Computed values

Al_ad on La-terminated C15-Al2La(331), most stable termination, unreconstructed by PBEsol + transition-state theory with r²SCAN vibrations (remark: the same calculation in r2SCAN missed its lab check on pure metals' adatoms; a lower path may exist; this ideal face wouldn't be stable in equilibrium) → log₁₀(D_⊥ / cm² s⁻¹) of the defect at 300 °C, perpendicular to [-110] -18.1